First-principles data

We ran r2SCAN on the (010) surface of SrLaIr2Ge4 in Amm2 (6.6 Å film) and found that its density of states within about 0.2 eV of the Fermi level is 0.654 states/eV per atom.
We ran r²SCAN+SOC on a sheet of Ta2W2MoS10 in Cm (1 layer) (remark: doubtful: it includes the strain energy of another functional's geometry) and found that its energy of formation is -1.0 eV per atom.